Calculated properties

crystal  system  functional  remark  product-state length of the newly formed Si–O bond [Å]
methylated a-SiO<sub>2</sub> (SiOCH model) with 2.8 Si-CH<sub>3</sub> and 1.4 OH per nm²  reaction O-H* + SiCl4 → O-SiCl3* + HCl, 1.45 nm² surface unit cell  r2SCAN+rVV10  one patch of a glass that a learned potential made; the slab may have a lower form  1.60